clean (001)-oriented C54 TiSi2 surface, surface Ti atom (bonded to H and 7 Si, and to C and Al of the adsorbate; 0.1 Å above the adsorbate-free surface's top heavy atom) beside reacted AlMe2Cl (inserted into a surface bond), coverage 0.64 per nm²; r2SCAN+rVV10 (remark: the thin slab distorts; the surface is metastable, as it has a lower form; other products may be lower); r(Ti-H): 2.12 Å; smallest bond length d(Ti–Si): 2.60 Å; distance from Ti to its farthest bonded Si neighbor: 2.81 Å; Ti(surface)-C(adsorbate) bond distance: 2.39 Å; Ti(surface)-Al(adsorbate) bond distance: 2.91 Å
clean TiN(100), surface Ti atom (bonded to H and 5 N; 0.1 Å above the adsorbate-free surface's top heavy atom) beside reacted EtCOOH (split into C3H5O2 (on Ti) and H (on Ti)), coverage 0.86 per nm²; r2SCAN+rVV10 (remark: other products may be lower); r(Ti-H): 1.76 Å; smallest bond length d(Ti–N): 2.11 Å; distance from Ti to its farthest bonded N neighbor: 2.22 Å